At the TASK level, an O vacancy near the SiO₂/Al₀.₂₅Ga₀.₇₅N interface, polar faces of Al₀.₂₅Ga₀.₇₅N (amorphous SiO₂ on Al₀.₂₅Ga₀.₇₅N(0001) (metal polarity), interface 1, 4.4 Å into the SiO₂, Si coordination 2) (remark: one site in one model; includes a wider rearrangement of the stack; not converged with the cell's size; the same calculation in HSE06 missed its lab check) shows a transition level above valence band of Al0.25Ga0.75N (+2/+1) of 1.96 eV and a transition level above valence band of Al0.25Ga0.75N (+1/0) of 2.78 eV.
At the HISS level, an Al vacancy near the Si₃N₄/Al₀.₂₅Ga₀.₇₅N interface, polar faces of Al₀.₂₅Ga₀.₇₅N (interface 1, metal-polar (0001) surface of Al₀.₂₅Ga₀.₇₅N adjoining Si₃N₄: site 5.8 Å within Al₀.₂₅Ga₀.₇₅N, bonded to 4 N) (remark: one site in one model; a metastable level in HSE06; the same calculation in HSE06 missed its lab check) shows a transition level above valence band of Al0.25Ga0.75N (0/-2) of 2.00 eV.